DFT results

HSE06 ΔSCF on r2SCAN geometries gives a Ga atom (neighbours O at 1.82, 1.82 and 1.91 Å; H at 1.58 Å; nearest metal Zn at 2.96 Å; 1.58 Å from the defect) at an O vacancy holding one H (charge +1; as H on metal; the missing O was bonded to 1 In, 2 Ga and 1 Zn; nearest metals Ga at 1.9 Å, Ga at 2.2 Å, In at 2.3 Å, Zn at 2.5 Å and Ga at 3.0 Å) in low-density a-InGaZnO₄ (ρ = 4.75 g/cm³) (remark: not checked against measurements; a learned potential made the glass; without the cell's charged background, about 0.2 eV higher per unit of positive charge) a Ga 2p core-level binding energy shift relative to the Ga average in the defect-free film of 0.18 eV.